Relaxed structures from a DFT study of Zn on Ga's site next to Zn on Ga's site in Ga2O3 (C2/m); on the Ga site with 4 O at a mean 1.84 Å and the Ga site with 4 O at a mean 1.84 Å

They can include metastable forms, forms that only their symmetry keeps from distorting, and reference structures, such as a clean host or a free molecule. Many lattices were held, and may come from another functional. Learned potentials proposed many of the starting structures, and made any amorphous part.

A supercell with the defect (66 Ga, 102 O and 2 Zn atoms, charge -1, net moment 1 μB), relaxed in HSE06:
170
Lattice="-3.3507 -4.5598 -11.2842 -1.3888 -12.1593 5.641 -10.8679 6.0797 -5.6454" pbc="T T T"
Ga -13.505 1.519 -15.268
O -13.066 -4.561 -13.51
O -13.075 -1.525 -13.494
O -13.071 1.517 -13.49
Ga -10.177 -3.038 -12.95
Ga -10.152 0.01 -12.945
O -9.187 -4.556 -12.661
O -9.178 -1.531 -12.663
Ga -13.404 -6.086 -12.353
Ga -13.402 -3.049 -12.336
Ga -13.397 0.001 -12.33
O -11.521 -6.083 -11.692
O -11.515 -3.042 -11.655
O -11.514 -0.009 -11.656
O -5.388 -4.568 -11.638
O -13.598 -7.6 -10.972
O -7.447 -6.081 -10.908
O -13.579 -4.547 -10.949
O -7.434 -3.043 -10.918
O -13.573 -1.523 -10.927
Ga -11.689 -10.621 -10.237
Ga -11.709 -7.595 -10.245
Ga -5.552 -6.079 -10.232
Ga -11.685 -4.569 -10.237
Ga -5.54 -3.041 -10.234
Ga -11.679 -1.515 -10.245
Ga -11.69 1.545 -10.248
O -9.785 -7.599 -9.855
O -3.636 -6.079 -9.915
O -9.762 -4.554 -9.919
O -9.765 -1.518 -9.917
O -9.771 1.521 -9.903
Ga -8.791 -9.12 -9.61
Ga -8.792 -6.077 -9.611
Ga -8.776 -3.036 -9.621
Ga -8.778 0.003 -9.633
O -12.064 -9.111 -9.169
O -12.063 -6.079 -9.168
O -12.031 -12.154 -9.081
O -5.886 -7.602 -9.077
O -5.887 -4.561 -9.077
O -12.022 -3.031 -9.087
O -5.872 -1.523 -9.077
O -12.022 0.011 -9.089
O -12.028 3.051 -9.054
O -8.277 -12.175 -7.854
O -8.279 -3.021 -7.86
O -8.316 0.011 -7.857
O -8.299 -9.112 -7.844
O -8.301 -6.089 -7.846
Ga -5.443 -10.646 -7.311
Zn -11.655 -9.171 -7.325
Ga -5.406 -7.603 -7.312
Zn -11.655 -6.024 -7.325
Ga -5.438 -4.561 -7.302
Ga -11.542 -3.044 -7.31
Ga -5.426 -1.519 -7.302
Ga -11.566 0.005 -7.317
Ga -11.567 3.04 -7.295
O -4.452 -12.162 -7.035
O -10.522 -10.694 -6.996
O -4.446 -9.132 -7.024
O -4.444 -6.078 -7.017
O -10.523 -4.5 -7.003
O -4.453 -3.045 -7.006
O -10.568 -1.502 -7.03
O -10.577 1.522 -7.01
O -10.572 4.555 -7.026
O -10.516 -7.598 -6.908
Ga -8.658 -13.68 -6.688
Ga -8.673 -10.649 -6.695
Ga -8.562 -7.6 -6.667
Ga -8.674 -4.549 -6.705
Ga -2.539 -3.04 -6.676
Ga -8.659 -1.513 -6.702
Ga -8.665 1.529 -6.704
O -6.764 -13.691 -6.006
O -6.771 -10.646 -6.005
O -6.73 -7.602 -5.997
O -6.777 -4.556 -6.009
O -6.769 -1.506 -6.01
O -6.779 1.534 -6.012
O -12.986 -9.122 -5.932
O -12.988 -6.079 -5.933
O -8.809 -12.18 -5.267
O -8.792 -9.119 -5.269
O -8.795 -6.083 -5.275
O -2.728 -4.589 -5.27
O -8.817 -3.017 -5.28
O -2.764 -1.519 -5.265
O -8.829 0.008 -5.288
O -8.832 3.04 -5.288
Ga -6.927 -12.165 -4.596
Ga -6.922 -9.131 -4.579
Ga -13.111 -7.602 -4.62
Ga -6.931 -6.07 -4.583
Ga -6.946 -3.032 -4.604
Ga -6.948 0.011 -4.601
Ga -6.948 3.054 -4.592
O -11.127 -7.603 -4.432
O -5.019 -15.203 -4.27
O -5.016 -12.162 -4.275
O -5.016 -9.126 -4.267
O -5.029 -6.082 -4.261
O -11.164 -4.564 -4.278
O -5.045 -3.042 -4.252
O -11.16 -1.517 -4.293
O -5.046 0.016 -4.256
O -11.159 1.522 -4.278
Ga -4.022 -13.684 -3.983
Ga -4.022 -10.647 -3.981
Ga -10.165 -9.123 -4.013
Ga -4.036 -7.601 -3.98
Ga -10.17 -6.078 -4.021
Ga -4.047 -4.558 -3.972
Ga -10.179 -3.042 -4.009
Ga -4.071 -1.513 -3.964
Ga -10.173 0 -3.996
Ga -10.168 3.04 -3.986
O -7.269 -10.646 -3.431
O -7.266 -7.6 -3.434
O -7.278 -4.552 -3.441
O -7.275 -1.512 -3.445
O -7.292 1.528 -3.44
O -3.609 -13.681 -2.201
O -3.595 -10.639 -2.202
O -9.729 -9.107 -2.23
O -3.589 -7.595 -2.205
O -9.734 -6.092 -2.242
O -3.592 -4.554 -2.197
O -9.723 -3.042 -2.239
O -3.602 -1.518 -2.193
O -3.579 1.517 -2.201
Ga -6.818 -10.635 -1.656
Ga -6.822 -7.593 -1.658
Ga -6.822 -4.553 -1.67
Ga -6.824 -1.516 -1.674
O -5.84 -12.153 -1.364
O -5.838 -9.112 -1.371
O -5.835 -6.073 -1.375
O -11.969 -4.566 -1.381
O -5.84 -3.035 -1.353
Ga -10.054 -7.593 -1.057
Ga -10.055 -4.56 -1.076
Ga -3.928 -12.162 -1.034
Ga -3.921 -9.12 -1.046
Ga -3.927 -6.078 -1.044
Ga -3.931 -3.036 -1.035
Ga -3.929 0.003 -1.037
O -2.036 -9.109 -0.375
O -8.167 -7.595 -0.372
O -2.038 -6.071 -0.371
O -8.175 -4.563 -0.412
O -2.04 -3.037 -0.355
O -10.231 -6.095 0.332
O -4.118 -10.604 0.372
O -4.092 -7.59 0.362
O -4.098 -4.554 0.373
Ga -2.215 -10.668 1.039
Ga -2.202 -7.612 1.035
Ga -2.204 -4.563 1.046
O -6.428 -9.107 1.38
O -6.414 -6.081 1.368
Ga -5.44 -10.627 1.67
Ga -5.425 -7.596 1.669
O -2.548 -12.178 2.231
O -2.535 -9.132 2.194
O -2.54 -6.085 2.196
Ga -2.086 -12.165 3.99
Ga -2.084 -9.126 3.969
